- gaseous SnF2(OH)2, name: difluorodihydroxotin: binary-encounter-Bethe (BEB) theory on G0W0 levels//ωB97X-D3(BJ) (remark: not checked against measurements) total electron-impact ionization cross section at 200 eV 8.06 Å², total electron-impact ionization cross section at 500 eV 5.13 Å², total electron-impact ionization cross section at 1000 eV 3.22 Å²